Simulation summary

formula	space group	case	method	remark	result
Ti5SSe9	P3m1	on the lattice of Hf5SSe9	LDA	-	DOS near E_F (about ±0.4 eV) 0.635 states/eV per atom
orthorhombic RuW3Ni2Ag2Al8	Fmmm, No. 69	-	GGA-PBEsol	-	DOS near E_F (about ±0.4 eV) 0.444 states/eV per atom; Hill shear modulus 69.33 GPa; aggregate Young's modulus Y (VRH) 182.5 GPa; polycrystalline Poisson's ratio ν (Hill average) 0.317; polycrystalline P-wave velocity 5.426 km s⁻¹; transverse elastic wave velocity in the polycrystal 2.811 km s⁻¹
tetragonal Pd10Au2SeS	I4/mmm, No. 139	+1% uniaxial strain parallel to [001]	r²SCAN	-	DOS near E_F (about ±0.4 eV) 0.614 states/eV per atom; E_strain 0.449 meV atom⁻¹; uniaxial tensile stress (negative in compression) 1.059 GPa
hexagonal Na3In3Ga2N6	P-6, No. 174	-	WC	-	DOS near E_F (about ±0.4 eV) 0.476 states/eV per atom
Ca2Ag7AuP4	Pm	-2.4% biaxial strain in the (001) plane	LDA	-	DOS near E_F (about ±0.4 eV) 0.197 states/eV per atom
Au2Cu2SnBi	Fmm2	-	r²SCAN	-	DOS near E_F (about ±0.4 eV) 0.326 states/eV per atom
orthorhombic CoNiAu2Sn8	Cmmm, No. 65	-	r²SCAN	-	DOS near E_F (about ±0.4 eV) 0.441 states/eV per atom; E − E(I4/mmm ordering) -1.166 meV atom⁻¹
Pd2AsTe3	P-3m1	-	TM	-	DOS near E_F (about ±0.4 eV) 0.412 states/eV per atom
monoclinic MoWPt4Si6	Pm, No. 6	ε_biax = -3% in the (001) plane	rSCAN	-	DOS near E_F (about ±0.4 eV) 0.208 states/eV per atom
tetragonal MoMnPt4Al2	P4mm, No. 99	-	HSE06	-	DOS near E_F (about ±0.4 eV) 0.300 states/eV per atom; highest spin magnetic moment among all atomic sites 4.277 Bohr magnetons
monoclinic NbMo2Pt2Al6	Cm, No. 8	-	TASK	-	DOS near E_F (about ±0.4 eV) 0.560 states/eV per atom
TaPtSe4	P2/m	-	r²SCAN+D3(BJ)	doubtful: the cell's symmetry or starting geometry may have kept it from a lower structure	DOS near E_F (about ±0.4 eV) 0.474 states/eV per atom; relative energy taking the P-3m1 atomic ordering with 0% unlike-species pairs as zero 89.35 meV atom⁻¹